Within SevenNet-l3i5 (machine-learned potential), Ti<sub>2</sub>FeIr in P4/mmm, no. 123 is found to have an elastic stiffness constant C<sub>44</sub> of 51.77 GPa, a Poisson's ratio (Hill) of 0.387, a polycrystalline P-wave velocity of 5.296 km s⁻¹, a v<sub>t</sub> (polycrystal) of 2.276 km s⁻¹ and a Debye temperature derived from elastic moduli of 317.1 K.
Within PET-OMat-S (machine-learned potential), CuHg<sub>2</sub>GaTe<sub>4</sub> in I-42m, no. 121 is found to have an elastic stiffness constant C<sub>44</sub> of 24.38 GPa, a Poisson's ratio (Hill) of 0.312, a polycrystalline P-wave velocity of 3.027 km s⁻¹, a v<sub>t</sub> (polycrystal) of 1.583 km s⁻¹ and a Debye temperature derived from elastic moduli of 165.5 K.
YOs<sub>2</sub>Ge<sub>2</sub> in I4/mmm, no. 139 was studied in MACE-MPA-0 (machine-learned potential), where its elastic stiffness constant C<sub>44</sub> equals 50.41 GPa, its Poisson's ratio (Hill) equals 0.326, its polycrystalline P-wave velocity equals 4.490 km s⁻¹, its v<sub>t</sub> (polycrystal) equals 2.280 km s⁻¹ and its Debye temperature derived from elastic moduli equals 289.3 K.
Ti<sub>3</sub>Pt<sub>12</sub>Cu in P4/mmm, no. 123 (cell parameters taken from Mn<sub>3</sub>Pt<sub>12</sub>Cu) was studied in SevenNet-0 (machine-learned potential), where its elastic stiffness constant C<sub>44</sub> equals 60.57 GPa, its Poisson's ratio (Hill) equals 0.393, its polycrystalline P-wave velocity equals 4.203 km s⁻¹, its v<sub>t</sub> (polycrystal) equals 1.764 km s⁻¹ and its Debye temperature derived from elastic moduli equals 239.9 K.
Pb2CaB6O12 in R-3 was studied in MACE-MPA-0 (machine-learned potential), where its elastic stiffness constant C<sub>44</sub> equals 9.91 GPa, its Poisson's ratio (Hill) equals 0.254, its polycrystalline P-wave velocity equals 3.922 km s⁻¹, its v<sub>t</sub> (polycrystal) equals 2.253 km s⁻¹ and its Debye temperature derived from elastic moduli equals 321.3 K.
Within MACE-MPA-0 (machine-learned potential), Ti<sub>3</sub>N in P6<sub>3</sub>22, no. 182 is found to have an elastic stiffness constant C<sub>44</sub> of 64.38 GPa, a Poisson's ratio (Hill) of 0.291, a polycrystalline P-wave velocity of 6.923 km s⁻¹, a v<sub>t</sub> (polycrystal) of 3.759 km s⁻¹ and a Debye temperature derived from elastic moduli of 519.6 K.
Re<sub>3</sub>MoS<sub>4</sub>Te<sub>4</sub> in R3m, no. 160 was studied in MACE-MPA-0 (machine-learned potential), where its elastic stiffness constant C<sub>44</sub> equals 43.58 GPa, its Poisson's ratio (Hill) equals 0.297, its polycrystalline P-wave velocity equals 4.257 km s⁻¹, its v<sub>t</sub> (polycrystal) equals 2.288 km s⁻¹ and its Debye temperature derived from elastic moduli equals 271.2 K.
CaGd<sub>2</sub>Zn<sub>6</sub> in P6/mmm, no. 191 was studied in MACE-MPA-0 (machine-learned potential), where its elastic stiffness constant C<sub>44</sub> equals 28.03 GPa, its Poisson's ratio (Hill) equals 0.257, its polycrystalline P-wave velocity equals 3.751 km s⁻¹, its v<sub>t</sub> (polycrystal) equals 2.145 km s⁻¹ and its Debye temperature derived from elastic moduli equals 256.1 K.
Within MACE-MPA-0 (machine-learned potential), Pt<sub>2</sub>AuAl in P4/mmm, no. 123 is found to have an elastic stiffness constant C<sub>44</sub> of 45.15 GPa, a Poisson's ratio (Hill) of 0.381, a polycrystalline P-wave velocity of 3.818 km s⁻¹, a v<sub>t</sub> (polycrystal) of 1.676 km s⁻¹ and a Debye temperature derived from elastic moduli of 225.3 K.
ordered CdSnS<sub>1.5</sub>Se<sub>0.5</sub> in R-3m, no. 166 was studied in PET-OMAD-S (machine-learned potential), where its elastic stiffness constant C<sub>44</sub> equals 34.03 GPa, its Poisson's ratio (Hill) equals 0.330, its polycrystalline P-wave velocity equals 4.054 km s⁻¹, its v<sub>t</sub> (polycrystal) equals 2.044 km s⁻¹ and its Debye temperature derived from elastic moduli equals 242.8 K.
InGaAlSb<sub>3</sub> in P3m1, no. 156 was studied in PBEsol, where its elastic stiffness constant C<sub>44</sub> equals 22.78 GPa, its Poisson's ratio (Hill) equals 0.278, its empirically predicted hardness H<sub>V</sub> equals 3.817 GPa, its polycrystalline P-wave velocity equals 3.983 km s⁻¹, its v<sub>t</sub> (polycrystal) equals 2.209 km s⁻¹ and its Debye temperature derived from elastic moduli equals 233.7 K.
CFN in I4mm, no. 107 was studied in PET-MAD-S 1.6+D3(BJ) (machine-learned potential), where its elastic stiffness constant C<sub>44</sub> equals 1.20 GPa and its Poisson's ratio (Hill) equals 0.338.